We ran r2SCAN+rVV10 on a shorted capacitor of tetragonal (P4mm) PbTiO3 (001) between Pt(001) electrodes (17 cation planes thick, ending in PbO, fcc Pt strained to fit the film, single domain, with Ba in place of all the outermost cations at its top interface, polarized toward the top interface, at the interface that the polarization points away from) (remark: not checked against measurements) and found that its distance along the interface normal from the film's last cations to the 1st electrode layer is 2.57 angstrom, its buckling of the first electrode layer is 0.31 angstrom, its Q_Bader/A of the electrode's nearer half is 0.64 e/nm², its average net charge on the film's outermost oxygen atoms from Bader analysis is -1.09 e and its Δz_max of the film's O beyond its outermost cations is 0.40 angstrom.
When a shorted capacitor of polar (Pca21) ZrO2 (001) between Al(111) electrodes (8 cation planes thick, fcc Al strained to fit the film, abrupt single-domain model, polarization counted from cubic fluorite, at the interface that the polarization points toward) is calculated with r2SCAN+rVV10 (remark: not checked against measurements; the electrode is strained by up to 6.5%), the distance along the interface normal from the film's last cations to the 1st electrode layer is 2.43 angstrom, the buckling of the first electrode layer is 0.25 angstrom, the Q_Bader/A of the electrode's nearer half is 1.52 e/nm², the average net charge on the film's outermost oxygen atoms from Bader analysis is -1.48 e and the Δz_max of the film's O beyond its outermost cations is 0.46 angstrom.
When a shorted parallel-plate capacitor made of (0001)-oriented WZ GaN and (111)-oriented, niobium-terminated NbN electrodes (8 cation planes thick, rock-salt NbN strained to fit the film, single domain, at the interface that the polarization points toward) is calculated with r2SCAN+rVV10 (remark: not checked against measurements; an interface reacted; the film reconstructed here), the distance along the interface normal from the film's last cations to the 1st electrode layer is 3.00 angstrom, the buckling of the first electrode layer is 0.00 angstrom, the Q_Bader/A of the electrode's nearer half is 12.72 e/nm², the average net charge on the film's outermost nitrogen atoms from Bader analysis is -1.59 e and the Δz_max of the film's N beyond its outermost cations is 1.89 angstrom.
We ran r2SCAN+rVV10 on a ferroelectric Pca2_1 Hf0.5Zr0.5O2(001) film sandwiched between W(110) electrodes under short-circuit conditions (8 cation planes thick, ordered alloy, bcc W strained to fit the film, abrupt single-domain model, polarization counted from cubic fluorite, with Ti in place of all the outermost cations at its top interface, polarized away from the top interface, at the interface that the polarization points toward) (remark: not checked against measurements) and found that its distance along the interface normal from the film's last cations to the 1st electrode layer is 2.56 angstrom, its buckling of the first electrode layer is 0.33 angstrom, its Q_Bader/A of the electrode's nearer half is -0.07 e/nm², its average net charge on the film's outermost oxygen atoms from Bader analysis is -1.26 e and its Δz_max of the film's O beyond its outermost cations is 0.91 angstrom.
When a (001)-oriented ferroelectric KNbO3 film (P4mm) sandwiched between short-circuited nickel-terminated NiAl(001) electrodes (17 cation planes thick, ending in KO, CsCl-type NiAl strained to fit the film, abrupt single-domain model, at the interface that the polarization points toward) is calculated with r2SCAN+rVV10 (remark: not checked against measurements), the distance along the interface normal from the film's last cations to the 1st electrode layer is 2.34 angstrom, the buckling of the first electrode layer is 0.34 angstrom, the Q_Bader/A of the electrode's nearer half is 0.97 e/nm², the average net charge on the film's outermost oxygen atoms from Bader analysis is -1.17 e and the Δz_max of the film's O beyond its outermost cations is 0.20 angstrom.
We ran r2SCAN+rVV10 on a shorted parallel-plate capacitor made of (0001)-oriented WZ Ga0.67Sc0.33N and (111)-oriented, nitrogen-terminated TaN electrodes (8 cation planes thick, ordered alloy with zigzag chains of the rarer cation, rock-salt TaN strained to fit the film, abrupt single-domain model, at the interface that the polarization points toward) (remark: not checked against measurements; the electrode is strained by up to 6.5%; an electrode reconstructed) and found that its distance along the interface normal from the film's last cations to the 1st electrode layer is 2.01 angstrom, its buckling of the first electrode layer is 0.05 angstrom, its Q_Bader/A of the electrode's nearer half is -2.83 e/nm², its average net charge on the film's outermost nitrogen atoms from Bader analysis is -1.68 e and its Δz_max of the film's N beyond its outermost cations is -0.57 angstrom.
When a short-circuited metal-ferroelectric-metal capacitor of P4mm BaTiO3(001) with RuO2-terminated SrRuO3(001) as the metal (17 cation planes thick, ending in BaO, cubic perovskite SrRuO3 strained to fit the film, abrupt single-domain model, with Sr in place of all the outermost cations at its top interface, polarized away from the top interface, at the interface that the polarization points away from) is calculated with r2SCAN+rVV10 (remark: not checked against measurements), the distance along the interface normal from the film's last cations to the 1st electrode layer is 2.01 angstrom, the buckling of the first electrode layer is 0.03 angstrom, the Q_Bader/A of the electrode's nearer half is -1.26 e/nm², the average net charge on the film's outermost oxygen atoms from Bader analysis is -1.16 e and the Δz_max of the film's O beyond its outermost cations is 0.06 angstrom.
We ran r2SCAN+rVV10 on a ferroelectric o-phase (Pca21) Hf0.5Zr0.5O2 (001) layer between two grounded Ti-terminated TiB2 (0001) contacts (8 cation planes thick, ordered alloy, AlB2-type TiB2 strained to fit the film, abrupt single-domain model, polarization counted from cubic fluorite, at the interface that the polarization points away from) (remark: not checked against measurements) and found that its distance along the interface normal from the film's last cations to the 1st electrode layer is 2.80 angstrom, its buckling of the first electrode layer is 0.11 angstrom, its Q_Bader/A of the electrode's nearer half is 5.93 e/nm², its average net charge on the film's outermost oxygen atoms from Bader analysis is -1.40 e and its Δz_max of the film's O beyond its outermost cations is 1.61 angstrom.